* Zr3PdPt2Zn3In3 in Imm2: PET-OMAD-S (machine-learned potential) (remark: without LO-TO splitting) highest phonon wavenumber at q = 0 (without LO–TO splitting) 205 cm-1
* Ru3PdAl4 in Pmmm: GGA-PBEsol (remark: without LO-TO splitting) highest phonon wavenumber at q = 0 (without LO–TO splitting) 356 cm-1
* WNbZrSnS8 in P-1: GFN1-xTB (tight binding) (remark: without LO-TO splitting) highest phonon wavenumber at q = 0 (without LO–TO splitting) 364 cm-1
* rutile-type RuO2, -0.75% biaxial strain parallel to (001): GGA-PBEsol (remark: without LO-TO splitting) highest phonon wavenumber at q = 0 (without LO–TO splitting) 734 cm-1; vs experiment: unstrained RuO2 (rutile, P42/mnm): highest zone-centre phonon 715 cm⁻¹ (B2g, highest of Raman-active modes only, Raman scattering)